[DD-r2SCANH with spin-orbit coupling] AgCd2InS4 (space group Pmn21): smallest vertical gap relative to the band gap Eg, both from DD-r2SCANH = 0.00 eV
[r2SCAN meta-GGA] MnPd2As (space group #225): highest magnetic moment on any atom = 4.18 μ_B, magnetic polarization J = 0.84 T, magnitude of the spin polarization at the Fermi level = 5 %, energy advantage of parallel spin alignment over the best alternative arrangement = 41 meV per magnetic atom
[r2SCAN meta-GGA] ZnSO3 (space group #62): κL along the highest-κ direction at room temperature (r2SCAN, BTE) = 1.95 W m-1 K-1
[G0W0 with the Bethe-Salpeter equation (from r2SCAN)] β-Ca3Al2N4: calculated optical bandgap at the G0W0/BSE level = 4.12 eV, energy of the lowest-lying direct excitonic state at the G₀W₀+BSE level = 4.12 eV, calculated Eb of the optical-gap exciton = 0.30 eV